Simulation summary

- reaction Rh(hfac)(CO)2* → Rh(hfac)(CO)* + CO* on Rh(111) precovered with 5.7 NH per nm², 1.57 nm² cell, hfac: hexafluoroacetylacetonate: rev-vdW-DF2 Rh-C distance in the transition state (breaking bond) 2.71 Å, magnitude of the transition state's imaginary frequency (rigid slab) 200 cm-1, net Bader charge on the adsorbate in the transition state -0.73 e, zero-point correction to the forward barrier -0.03 eV